Relaxed structures from a DFT study of a C vacancy near the interface of nitrided SiO2 on the polar faces of 4H-SiC

They can include metastable forms and reference structures, such as a clean host or a free molecule. Learned potentials proposed many of the starting structures, and made any amorphous part.

A periodic cell (C82H3N13O62Si122, charge +1, net moment 1 μB), relaxed in r2SCAN:
282
Lattice="11.0972 0 0 -0.4268 11.089 0 -0.4669 -0.38 26.8402" pbc="T T T"
C 7.997 0.702 0.549
C 2.035 2.058 0.715
C 3.295 7.287 0.691
C 0.217 7.947 0.685
C 10.139 2.939 0.8
C 6.352 6.514 0.752
N 5.016 1.378 0.924
C 1.223 5.054 0.871
N 8.387 8.786 0.89
N 5.418 9.566 0.865
N 2.461 10.249 0.943
N 10.554 10.971 0.903
N 7.105 3.608 0.975
N 4.204 4.284 0.973
N 9.259 5.823 1.011
Si 7.116 10.009 1.249
Si 9.74 1.137 1.308
Si 6.693 1.903 1.348
Si 5.038 7.851 1.269
Si 2.003 8.549 1.325
Si 10.057 9.288 1.292
Si 1.587 0.324 1.35
Si 3.768 2.589 1.352
Si 0.772 3.327 1.427
Si 8.786 4.135 1.429
Si 5.853 4.777 1.432
Si 2.954 5.514 1.421
Si 8.059 7.075 1.401
Si 4.152 10.757 1.35
Si -0.15 6.248 1.464
C 9.699 1.133 3.226
C 6.722 1.857 3.244
C 5.005 7.771 3.193
C 2.003 8.495 3.23
C 10.137 9.24 3.215
C 7.142 10.028 3.185
C 4.158 10.73 3.244
C 1.593 0.376 3.251
C 3.724 2.593 3.255
C 0.754 3.327 3.305
C 8.84 4.088 3.302
C 5.865 4.828 3.302
C 2.892 5.562 3.293
C -0.111 6.286 3.32
C 7.991 7.058 3.281
Si 8.848 10.486 3.845
Si 6.293 0.14 3.87
Si 3.308 0.87 3.866
Si 0.318 1.595 3.888
Si 8.418 2.355 3.889
Si 5.437 3.091 3.895
Si 2.463 3.829 3.908
Si 10.554 4.56 3.922
Si 7.565 5.33 3.92
Si 4.592 6.062 3.899
Si 1.6 6.783 3.902
Si 9.7 7.539 3.906
Si 6.709 8.297 3.855
Si 3.724 9.003 3.853
Si 0.735 9.737 3.86
C 6.296 0.139 5.775
C 3.333 0.876 5.77
C 0.332 1.586 5.823
C 8.425 2.353 5.787
C 5.439 3.095 5.79
C 2.454 3.832 5.797
C 10.555 4.567 5.805
C 7.563 5.329 5.805
C 4.585 6.063 5.791
C 1.595 6.786 5.795
C 9.7 7.546 5.801
C 6.703 8.284 5.769
C 3.723 9.003 5.767
C 0.744 9.729 5.784
C 8.848 10.482 5.758
Si 1.658 0.345 6.338
Si 9.692 1.107 6.4
Si 6.715 1.862 6.412
Si 3.735 2.604 6.402
Si 0.743 3.339 6.406
Si 8.836 4.089 6.407
Si 5.856 4.826 6.418
Si 2.882 5.562 6.408
Si -0.122 6.306 6.409
Si 7.986 7.055 6.417
Si 5.005 7.781 6.41
Si 2.025 8.5 6.408
Si 10.126 9.27 6.415
Si 7.14 9.998 6.402
Si 4.173 10.722 6.393
C 9.652 1.13 8.277
C 6.691 1.872 8.305
C 3.685 2.565 8.284
C 0.712 3.331 8.285
C 8.815 4.105 8.282
C 5.832 4.817 8.31
C 2.87 5.561 8.291
C -0.136 6.319 8.289
C 7.986 7.061 8.313
C 4.994 7.778 8.306
C 2.003 8.512 8.305
C 10.154 9.312 8.313
C 7.133 10 8.301
C 4.17 10.73 8.292
Si 7.96 0.636 8.944
Si 4.991 1.37 8.939
Si 1.967 2.071 8.907
Si 10.064 2.855 8.875
Si 7.12 3.6 8.94
Si 1.16 5.105 8.898
Si 9.262 5.816 8.938
Si 6.271 6.547 8.947
Si 8.42 8.791 8.949
Si 2.495 10.206 8.91
Si 10.919 -0.03 9.008
Si 4.123 4.319 8.951
Si 3.297 7.275 8.96
Si 0.291 8.036 8.958
Si 5.435 9.485 8.95
C 2.022 2.053 10.75
C 10.068 2.841 10.722
C 7.973 0.639 10.838
C 4.983 1.371 10.829
C 7.127 3.602 10.834
C 1.154 5.107 10.754
C 9.262 5.807 10.839
C 6.265 6.547 10.841
C 8.406 8.785 10.839
C 5.405 9.487 10.846
C 2.403 10.246 10.826
C -0.136 -0.09 10.882
C 4.132 4.325 10.855
C 3.271 7.273 10.861
C 0.268 8.024 10.861
Si 0.708 3.34 11.158
Si 7.979 7.051 11.447
Si 1.57 0.392 11.524
Si 9.683 1.158 11.466
Si 6.689 1.881 11.452
Si 3.699 2.598 11.468
Si 8.851 4.073 11.451
Si 5.854 4.824 11.487
Si 2.834 5.541 11.499
Si -0.132 6.28 11.498
Si 4.978 7.754 11.502
Si 1.972 8.497 11.482
Si 10.102 9.276 11.498
Si 7.11 10.004 11.468
Si 4.134 10.735 11.457
C 0.73 3.325 12.881
C 6.672 1.889 13.317
C 7.988 7.062 13.31
C 4.123 10.716 13.345
C 9.712 1.177 13.355
C 3.677 2.611 13.372
C 8.892 4.054 13.367
C 5.893 4.835 13.398
C 2.817 5.506 13.432
C -0.135 6.256 13.448
C 4.959 7.726 13.419
C 1.959 8.495 13.364
C 10.102 9.314 13.399
C 7.099 10.012 13.35
C 1.583 0.415 13.498
Si 0.349 1.841 13.913
Si 8.392 2.365 13.947
Si 2.206 3.739 13.898
Si -0.382 4.386 13.911
Si 7.652 5.336 13.938
Si 3.674 8.987 13.932
Si 6.243 0.164 13.956
Si 3.325 0.889 14.015
Si 5.412 3.132 14.001
Si 9.666 7.585 13.974
Si 6.688 8.267 13.985
Si 8.792 10.556 13.963
Si 4.543 5.966 14.067
Si 1.56 6.738 14.091
Si 0.709 9.743 14.084
C 0.731 3.302 15.202
O 7.945 5.458 15.55
H 6.697 8.26 15.465
O 3.628 0.97 15.636
O 8.371 2.195 15.583
O 3.476 8.954 15.553
O 8.54 10.741 15.595
N 6.287 0.411 15.697
O 4.543 5.684 15.704
N 9.495 7.782 15.681
N 5.361 3.108 15.758
N 0.73 9.433 15.826
N 1.631 6.804 15.865
Si 7.908 0.755 16.213
Si 5.045 1.468 16.306
H 0.714 3.278 16.291
Si 2.13 8.446 16.309
Si 8.982 6.324 16.447
Si 5.005 4.502 16.747
O 10.359 5.45 16.697
Si -0.629 8.783 16.713
Si 0.611 6.26 17.186
O 6.123 5.177 17.718
O 0.03 7.689 17.729
O 7.9 0.866 17.789
O 3.911 3.936 17.843
O 8.224 6.773 17.77
O 2.596 8.429 17.831
O 9.754 9.697 17.837
O 4.897 1.521 17.92
Si 6.874 6.349 18.541
O 1.162 5.658 18.608
O 5.956 7.675 18.703
O 0.282 0.652 18.834
Si 3.992 2.595 18.769
O 2.511 1.996 18.98
Si 10.009 10.474 19.231
Si 7.616 0.384 19.299
O 6.024 10.339 19.344
Si 2.469 8.857 19.372
O 2.077 10.425 19.38
Si 1.721 0.742 19.581
O 9.002 -0.239 19.803
Si 5.534 8.833 19.759
O 7.436 5.802 19.945
Si 0.685 6.373 20.03
O 3.945 8.772 20.01
O 10.145 6.211 20.116
O 1.429 7.836 20.096
O 7.409 1.736 20.153
O 4.632 2.812 20.227
O -0.377 9.805 20.565
Si 8.809 5.518 20.759
O 8.932 3.891 20.878
O 1.416 0.861 21.182
O 6.227 8.438 21.158
Si 7.923 2.709 21.355
O 1.199 5.647 21.391
Si 5.133 2.616 21.749
Si 0.211 10.666 21.835
O 6.552 3.384 21.921
O 5.438 1.071 22.159
O 8.58 6.146 22.222
O 7.59 10.425 22.166
O 8.658 1.833 22.509
Si 6.605 9.202 22.515
O 10.527 0.031 22.783
O 3.987 3.118 22.757
O 1.267 9.898 22.799
Si 8.973 0.323 23.004
Si 1.302 5.779 22.994
O 5.308 9.805 23.262
O 2.362 6.916 23.441
Si 5.28 0.236 23.537
Si 7.734 6.612 23.494
O 7.341 8.166 23.468
O 1.834 4.371 23.556
O 6.401 5.707 23.664
O -0.089 6.131 23.731
O 3.72 0.225 23.878
Si 3.19 3.662 24.04
Si 2.039 10.352 24.157
O 8.627 0.009 24.575
O 4.597 7.316 24.717
O 6.14 0.868 24.782
O 4.205 4.679 24.787
Si 5.304 5.858 24.829
O 8.64 6.527 24.813
Si 2.998 7.52 24.788
O 2.574 9.053 24.936
O 1.509 0.125 25.131
O 2.655 2.534 25.075
Si 10.133 6.05 25.088
O -0.049 2.154 25.209
O 8.273 2.37 25.354
Si 7.605 0.867 25.507
O 9.995 4.469 25.467
Si 1.429 1.649 25.673
Si 9.741 2.911 25.816
O 2.523 6.697 26.119
O -0.282 7.143 26.12
O 6.146 5.851 26.207
H 0.795 4.674 26.62

A periodic cell (C82H3N13O62Si122, charge +2), relaxed in r2SCAN:
282
Lattice="11.0972 0 0 -0.4268 11.089 0 -0.4669 -0.38 26.8402" pbc="T T T"
C 7.984 0.705 0.543
C 2.024 2.062 0.711
C 6.341 6.515 0.749
C 3.283 7.29 0.689
C 0.205 7.95 0.679
C 10.128 2.942 0.793
N 5.004 1.38 0.926
C 1.214 5.061 0.865
N 8.373 8.79 0.89
N 5.404 9.571 0.869
N 2.448 10.253 0.946
N 10.542 10.973 0.9
N 7.093 3.609 0.976
N 4.191 4.285 0.978
N 9.248 5.825 1.012
Si 7.103 10.014 1.241
Si 1.575 0.328 1.336
Si 9.724 1.14 1.291
Si 6.682 1.904 1.34
Si 3.755 2.591 1.345
Si 5.027 7.853 1.262
Si 1.991 8.552 1.318
Si 10.044 9.29 1.28
Si 4.139 10.761 1.346
Si 0.761 3.334 1.411
Si 8.775 4.137 1.42
Si 5.841 4.78 1.428
Si 2.943 5.518 1.417
Si 8.047 7.077 1.395
Si -0.16 6.251 1.455
C 1.576 0.381 3.249
C 9.681 1.135 3.213
C 6.708 1.858 3.243
C 4.992 7.775 3.192
C 1.991 8.5 3.232
C 10.123 9.241 3.212
C 7.126 10.031 3.184
C 4.141 10.735 3.25
C 3.712 2.595 3.26
C 0.744 3.337 3.292
C 8.83 4.09 3.298
C 5.855 4.83 3.302
C 2.881 5.567 3.294
C -0.121 6.29 3.316
C 7.979 7.059 3.278
Si 0.292 1.612 3.849
Si 6.697 8.299 3.849
Si 0.718 9.736 3.843
Si 8.832 10.488 3.833
Si 6.277 0.143 3.869
Si 3.291 0.874 3.858
Si 8.404 2.357 3.88
Si 5.429 3.093 3.889
Si 2.453 3.835 3.901
Si 10.543 4.565 3.912
Si 7.556 5.331 3.914
Si 4.583 6.065 3.895
Si 1.589 6.787 3.899
Si 9.687 7.537 3.896
Si 3.712 9.004 3.85
C 6.272 0.139 5.782
C 3.296 0.88 5.798
C 0.292 1.617 5.782
C 8.413 2.351 5.784
C 5.433 3.094 5.788
C 2.447 3.839 5.794
C 10.548 4.571 5.801
C 7.558 5.325 5.802
C 4.58 6.065 5.791
C 1.586 6.797 5.799
C 9.69 7.54 5.793
C 6.694 8.283 5.768
C 3.711 9.005 5.771
C 0.725 9.739 5.79
C 8.832 10.481 5.753
Si 1.58 0.385 6.212
Si 9.676 1.105 6.38
Si 6.707 1.861 6.41
Si 3.732 2.618 6.397
Si 0.739 3.351 6.392
Si 8.832 4.086 6.402
Si 5.853 4.827 6.415
Si 2.879 5.571 6.406
Si -0.129 6.306 6.404
Si 7.977 7.05 6.412
Si 4.998 7.781 6.41
Si 2.018 8.51 6.41
Si 10.102 9.258 6.399
Si 7.122 9.996 6.397
Si 4.147 10.719 6.399
C 9.707 1.107 8.266
C 6.712 1.862 8.305
C 3.733 2.591 8.281
C 0.732 3.317 8.277
C 8.829 4.088 8.278
C 5.846 4.818 8.309
C 2.875 5.565 8.292
C -0.132 6.304 8.286
C 7.985 7.046 8.31
C 4.991 7.778 8.308
C 1.992 8.526 8.316
C 10.133 9.264 8.3
C 7.124 9.997 8.299
C 4.125 10.739 8.304
Si 7.977 0.623 8.947
Si 2.053 2.15 8.915
Si 10.085 2.845 8.876
Si 7.132 3.595 8.943
Si 1.169 5.103 8.901
Si 9.266 5.803 8.94
Si 5.009 1.37 8.951
Si 4.148 4.339 8.958
Si 6.274 6.544 8.95
Si 3.3 7.273 8.969
Si 0.289 8.009 8.966
Si 8.398 8.767 8.951
Si 5.426 9.482 8.959
Si 2.505 10.164 9.015
Si 10.462 10.955 8.985
C 2.038 2.049 10.743
C 10.082 2.834 10.719
C -0.102 -0.1 10.844
C 7.991 0.63 10.835
C 4.997 1.364 10.836
C 7.138 3.596 10.833
C 1.165 5.1 10.754
C 9.271 5.798 10.838
C 6.274 6.543 10.842
C 8.416 8.777 10.837
C 4.145 4.323 10.857
C 3.279 7.266 10.867
C 0.28 8.01 10.864
C 5.415 9.482 10.851
C 2.423 10.228 10.874
Si 0.718 3.337 11.163
Si 1.589 0.389 11.537
Si 9.702 1.154 11.457
Si 6.705 1.876 11.458
Si 3.719 2.596 11.479
Si 8.861 4.066 11.455
Si 5.867 4.82 11.494
Si 2.844 5.533 11.508
Si -0.125 6.267 11.507
Si 7.988 7.042 11.452
Si 4.988 7.746 11.512
Si 1.979 8.475 11.51
Si 10.117 9.26 11.497
Si 7.122 9.996 11.474
Si 4.159 10.731 11.485
C 0.744 3.316 12.883
C 9.73 1.165 13.342
C 6.687 1.88 13.319
C 8 7.055 13.31
C 3.691 2.604 13.375
C 8.905 4.045 13.366
C 5.906 4.828 13.4
C 2.827 5.498 13.435
C 4.97 7.719 13.424
C 1.97 8.482 13.378
C 10.115 9.309 13.392
C 7.111 10.005 13.352
C 4.139 10.709 13.36
C 1.596 0.409 13.496
C -0.124 6.247 13.45
Si 0.361 1.834 13.917
Si 8.408 2.356 13.944
Si 2.219 3.731 13.905
Si -0.37 4.378 13.917
Si 7.665 5.328 13.943
Si 3.686 8.978 13.946
Si 6.26 0.159 13.968
Si 3.34 0.884 14.024
Si 5.428 3.126 14.01
Si 9.677 7.577 13.977
Si 6.701 8.258 13.991
Si 8.804 10.548 13.964
Si 4.555 5.958 14.074
Si 1.57 6.727 14.105
Si 0.721 9.734 14.092
C 0.741 3.293 15.205
O 7.957 5.453 15.549
H 6.709 8.255 15.47
O 3.642 0.966 15.641
O 8.396 2.185 15.577
O 3.485 8.946 15.562
O 8.556 10.738 15.591
N 6.304 0.41 15.702
O 4.551 5.676 15.705
N 9.502 7.782 15.678
N 5.376 3.103 15.761
N 0.739 9.426 15.827
N 1.64 6.796 15.87
Si 7.926 0.751 16.221
Si 5.059 1.465 16.317
H 0.723 3.268 16.293
Si 2.138 8.437 16.319
Si 8.99 6.322 16.452
O 10.367 5.447 16.69
Si -0.624 8.782 16.718
Si 5.015 4.498 16.755
Si 0.617 6.253 17.195
O 6.134 5.176 17.716
O 0.035 7.685 17.727
O 7.915 0.869 17.793
O 3.915 3.93 17.838
O 8.228 6.777 17.767
O 2.603 8.414 17.837
O 9.76 9.699 17.835
O 4.908 1.521 17.926
Si 6.877 6.353 18.543
O 1.164 5.652 18.613
O 5.956 7.676 18.697
O 0.279 0.654 18.839
Si 3.994 2.593 18.774
O 2.514 1.988 18.973
Si 10.011 10.473 19.235
Si 7.619 0.381 19.303
O 6.022 10.341 19.334
Si 2.471 8.853 19.378
O 2.073 10.419 19.367
Si 1.723 0.738 19.58
O 9 -0.253 19.804
Si 5.536 8.836 19.755
O 7.44 5.807 19.945
Si 0.687 6.369 20.038
O 3.948 8.774 20.014
O 10.147 6.211 20.12
O 1.431 7.832 20.099
O 7.412 1.733 20.156
O 4.63 2.818 20.229
O -0.374 9.801 20.565
Si 8.811 5.518 20.761
O 8.931 3.892 20.876
O 1.426 0.853 21.183
O 6.236 8.443 21.151
Si 7.923 2.711 21.357
O 1.203 5.642 21.395
Si 5.13 2.62 21.751
Si 0.212 10.663 21.835
O 6.551 3.383 21.923
O 5.427 1.072 22.156
O 8.578 6.143 22.225
O 7.584 10.434 22.17
O 8.659 1.839 22.513
Si 6.602 9.206 22.51
O 10.528 0.034 22.78
O 3.986 3.127 22.76
O 1.262 9.891 22.805
Si 8.975 0.327 23.002
Si 1.303 5.779 22.996
O 5.299 9.803 23.254
O 2.366 6.913 23.443
Si 5.27 0.233 23.529
Si 7.727 6.617 23.491
O 7.337 8.171 23.466
O 1.827 4.372 23.569
O 6.391 5.714 23.664
O -0.089 6.14 23.73
O 3.713 0.221 23.883
Si 3.187 3.665 24.042
Si 2.032 10.348 24.159
O 8.631 0.017 24.577
O 4.592 7.32 24.744
O 6.132 0.865 24.777
O 4.198 4.682 24.797
Si 5.299 5.86 24.83
O 8.631 6.531 24.813
Si 2.991 7.521 24.791
O 2.562 9.052 24.948
O 1.502 0.123 25.135
O 2.654 2.534 25.079
Si 10.125 6.056 25.079
O -0.057 2.158 25.206
O 8.259 2.378 25.353
Si 7.596 0.871 25.493
O 9.99 4.476 25.468
Si 1.423 1.651 25.662
Si 9.731 2.916 25.803
O 2.506 6.697 26.123
O -0.292 7.147 26.119
O 6.145 5.844 26.21
H 0.79 4.685 26.614

A periodic cell (C82H3N13O62Si122, charge -2), relaxed in r2SCAN:
282
Lattice="11.0972 0 0 -0.4268 11.089 0 -0.4669 -0.38 26.8402" pbc="T T T"
C 7.991 0.706 0.565
C 2.028 2.059 0.746
C 3.284 7.296 0.728
C 0.209 7.954 0.718
C 10.131 2.943 0.822
C 6.338 6.524 0.772
N 5.003 1.381 0.945
C 1.213 5.057 0.886
N 8.383 8.794 0.91
N 5.403 9.573 0.891
N 10.55 10.977 0.931
N 7.094 3.613 0.976
N 4.19 4.283 0.991
N 9.251 5.83 1.01
N 2.447 10.256 0.974
Si 5.025 7.862 1.316
Si 10.055 9.298 1.347
Si 7.106 10.011 1.289
Si 1.578 0.329 1.431
Si 9.738 1.139 1.356
Si 6.678 1.908 1.376
Si 3.756 2.586 1.412
Si 8.051 7.083 1.425
Si 1.99 8.562 1.384
Si 4.133 10.766 1.413
Si 0.764 3.331 1.471
Si 8.775 4.142 1.453
Si 5.84 4.78 1.456
Si 2.942 5.516 1.456
Si -0.158 6.254 1.492
C 9.692 1.141 3.248
C 4.993 7.779 3.218
C 7.132 10.036 3.203
C 1.579 0.387 3.305
C 6.711 1.862 3.252
C 3.708 2.587 3.296
C 0.745 3.33 3.326
C 8.83 4.095 3.307
C 5.856 4.834 3.311
C 2.881 5.568 3.312
C -0.119 6.293 3.33
C 7.982 7.063 3.288
C 1.987 8.512 3.273
C 10.139 9.252 3.251
C 4.136 10.743 3.289
Si 6.276 0.146 3.904
Si 8.408 2.358 3.91
Si 5.424 3.093 3.92
Si 2.452 3.83 3.947
Si 10.548 4.566 3.944
Si 7.556 5.335 3.935
Si 4.582 6.067 3.924
Si 1.591 6.794 3.935
Si 9.693 7.548 3.929
Si 6.701 8.304 3.879
Si 3.709 9.014 3.902
Si 8.843 10.495 3.881
Si 3.268 0.867 4.002
Si 0.315 1.598 3.991
Si 0.731 9.772 3.991
C 6.294 0.14 5.789
C 8.398 2.366 5.786
C 5.438 3.108 5.792
C 2.446 3.832 5.817
C 10.539 4.59 5.807
C 7.553 5.335 5.806
C 4.58 6.067 5.802
C 1.591 6.783 5.809
C 9.681 7.54 5.799
C 6.697 8.287 5.779
C 3.714 9.007 5.796
C 8.844 10.487 5.772
C 3.299 0.875 5.877
C 0.291 1.622 5.859
C 0.735 9.748 5.88
Si 9.692 1.133 6.406
Si 6.704 1.867 6.419
Si 3.735 2.591 6.427
Si 0.717 3.337 6.423
Si 8.829 4.092 6.407
Si 5.853 4.829 6.426
Si 2.874 5.557 6.426
Si -0.131 6.314 6.415
Si 7.98 7.055 6.424
Si 4.994 7.789 6.427
Si 1.998 8.517 6.444
Si 10.134 9.261 6.43
Si 7.142 10.005 6.415
Si 4.148 10.745 6.431
Si 1.586 0.42 7.045
C 9.614 1.133 8.272
C 6.691 1.87 8.306
C 3.782 2.65 8.293
C 0.703 3.415 8.293
C 8.816 4.102 8.277
C 5.856 4.835 8.313
C 2.888 5.553 8.3
C -0.139 6.329 8.289
C 7.972 7.041 8.315
C 5.002 7.772 8.316
C 2.027 8.449 8.327
C 10.084 9.22 8.308
C 7.144 9.986 8.305
C 4.216 10.711 8.314
Si 2.03 2.091 8.696
Si -0.125 -0.095 8.774
Si 10.083 2.846 8.846
Si 2.443 10.236 8.814
Si 7.966 0.634 8.924
Si 4.992 1.366 8.919
Si 7.126 3.595 8.923
Si 4.158 4.332 8.941
Si 1.158 5.12 8.882
Si 9.267 5.812 8.921
Si 6.277 6.546 8.938
Si 0.296 8.035 8.934
Si 8.414 8.763 8.936
Si 5.444 9.489 8.941
Si 3.297 7.263 8.953
C 2.034 2.035 10.64
C 10.081 2.836 10.7
C 1.17 5.109 10.747
C -0.102 -0.098 10.767
C 7.982 0.627 10.826
C 4.995 1.358 10.819
C 7.137 3.594 10.826
C 9.273 5.8 10.83
C 6.279 6.539 10.842
C 0.284 8.016 10.85
C 8.413 8.773 10.834
C 5.422 9.474 10.846
C 2.426 10.223 10.81
C 4.148 4.325 10.854
C 3.289 7.262 10.865
Si 0.743 3.314 11.086
Si 1.591 0.38 11.409
Si 9.717 1.132 11.385
Si 6.697 1.866 11.423
Si 3.69 2.581 11.401
Si 8.867 4.059 11.416
Si 7.993 7.045 11.429
Si 10.125 9.29 11.43
Si 7.122 9.994 11.444
Si 4.132 10.715 11.42
Si 5.864 4.816 11.468
Si 2.848 5.537 11.477
Si -0.115 6.277 11.467
Si 4.99 7.747 11.484
Si 1.993 8.501 11.45
C 0.753 3.311 12.825
C 9.73 1.162 13.305
C 6.685 1.878 13.301
C 3.685 2.599 13.337
C 8.907 4.044 13.344
C 8.002 7.052 13.302
C 7.113 10.004 13.34
C 4.136 10.706 13.331
C 5.908 4.826 13.393
C 2.83 5.497 13.427
C -0.123 6.247 13.434
C 4.973 7.718 13.417
C 1.972 8.483 13.358
C 10.117 9.311 13.364
C 1.595 0.409 13.454
Si 6.252 0.152 13.924
Si 0.366 1.825 13.852
Si 8.413 2.35 13.899
Si 2.217 3.724 13.856
Si -0.362 4.369 13.856
Si 7.67 5.323 13.914
Si 9.684 7.582 13.935
Si 3.686 8.982 13.911
Si 8.812 10.551 13.922
Si 3.329 0.879 13.971
Si 5.417 3.119 13.962
Si 4.555 5.96 14.046
Si 6.703 8.26 13.966
Si 0.721 9.748 14.036
Si 1.571 6.73 14.063
C 0.735 3.291 15.154
H 6.72 8.252 15.45
O 8.391 2.186 15.548
O 7.961 5.445 15.539
O 3.494 8.947 15.545
O 3.633 0.962 15.609
O 8.562 10.736 15.571
N 6.298 0.402 15.681
N 5.363 3.097 15.739
O 4.557 5.684 15.7
N 9.517 7.776 15.66
N 0.739 9.439 15.805
N 1.634 6.803 15.86
Si 7.923 0.749 16.168
H 0.71 3.269 16.243
Si 5.049 1.456 16.269
Si 2.134 8.45 16.271
Si 8.995 6.323 16.417
Si 5.016 4.489 16.716
O 10.362 5.449 16.718
Si -0.614 8.783 16.681
Si 0.616 6.269 17.172
O 6.13 5.162 17.709
O 8.227 6.777 17.744
O 0.032 7.697 17.724
O 7.919 0.865 17.756
O 3.929 3.933 17.837
O 2.584 8.451 17.809
O 9.771 9.696 17.823
O 4.895 1.506 17.895
Si 6.88 6.345 18.508
O 1.163 5.672 18.611
Si 3.998 2.582 18.741
O 5.957 7.669 18.691
O 0.274 0.662 18.83
O 2.506 1.999 18.958
Si 10.009 10.473 19.212
Si 7.62 0.382 19.255
Si 2.463 8.866 19.346
O 6.024 10.339 19.312
O 2.075 10.436 19.387
Si 1.716 0.753 19.569
Si 5.533 8.836 19.733
O 8.995 -0.252 19.78
O 7.437 5.813 19.926
Si 0.68 6.389 20.023
O 3.943 8.777 19.983
O 7.409 1.729 20.123
O 10.137 6.22 20.117
O 1.427 7.852 20.089
O 4.616 2.775 20.218
O -0.381 9.825 20.563
Si 8.801 5.517 20.746
O 8.922 3.886 20.848
O 6.216 8.456 21.141
O 1.408 0.885 21.169
Si 7.91 2.705 21.328
O 1.182 5.676 21.397
Si 5.122 2.607 21.741
Si 0.205 10.691 21.832
O 6.539 3.388 21.881
O 5.455 1.072 22.164
O 8.563 6.115 22.219
O 7.606 10.416 22.155
O 8.635 1.834 22.489
Si 6.608 9.204 22.504
O 10.519 0.062 22.774
O 3.984 3.109 22.756
O 1.261 9.928 22.796
Si 8.96 0.33 23.009
Si 1.283 5.786 23.007
O 5.323 9.813 23.262
O 7.342 8.15 23.436
Si 5.291 0.242 23.55
O 1.834 4.37 23.526
Si 7.729 6.595 23.498
O 2.328 6.928 23.46
O 6.392 5.698 23.672
O -0.108 6.117 23.747
O 3.724 0.233 23.858
Si 3.178 3.657 24.044
Si 2.037 10.372 24.162
O 8.607 0.005 24.568
O 4.58 7.319 24.666
O 6.145 0.873 24.789
O 4.192 4.684 24.772
Si 5.289 5.867 24.838
O 8.636 6.527 24.81
Si 2.986 7.53 24.805
O 2.579 9.07 24.919
O 1.51 0.142 25.127
O 2.639 2.536 25.072
Si 10.125 6.048 25.124
O -0.048 2.158 25.229
O 8.284 2.357 25.353
Si 7.606 0.861 25.545
O 9.98 4.462 25.466
Si 1.425 1.653 25.72
Si 9.74 2.906 25.854
O 2.534 6.722 26.138
O -0.295 7.152 26.134
O 6.115 5.884 26.212
H 0.792 4.671 26.636
